When ordered MoSe1.5Te0.5 (Pm) is calculated with r²SCAN+rVV10, the formation energy per atom is -0.6 eV per atom.
We ran r²SCAN on Ti2Pt3Cu3 (R32) and found that its formation energy per atom is -0.6 eV per atom.
When Ba5Se4Te (Immm) is calculated with r²SCAN+D3(BJ)-ATM (remark: doubtful: it includes the strain energy of another functional's geometry), the formation energy per atom is -2.3 eV per atom.
When ZnCo2ScGe2 (P-3m1) is calculated with PBEsol, the formation energy per atom is -0.5 eV per atom.
When ordered Cd0.6Zn0.4S0.6Te0.4 (I-4m2) is calculated with HSE06, the formation energy per atom is -0.7 eV per atom.
We ran LDA on TaRb2CsS2Se2 (Fmm2) and found that its formation energy per atom is -1.4 eV per atom.
When PbMg2SiP4 (I-4) is calculated with PBEsol+D3(BJ), the formation energy per atom is -0.2 eV per atom.
When CuPt5PdCo4Fe (Pm) is calculated with PBEsol, the formation energy per atom is -0.1 eV per atom.
When Ga2AsSb (I-42d) is calculated with MACE-MPA-0 (machine-learned potential), the formation energy per atom is -0.2 eV per atom.
We ran LDA on Hf2LaKO6 (C2/m) (remark: doubtful: it includes the strain energy of another functional's geometry) and found that its formation energy per atom is -3.4 eV per atom.
When PdHf2Si2 (Immm) is calculated with SevenNet-l3i5 (machine-learned potential), the formation energy per atom is -0.9 eV per atom.
We ran HSE06 on BiCdRbBr2Cl4 (C2) and found that its formation energy per atom is -1.3 eV per atom.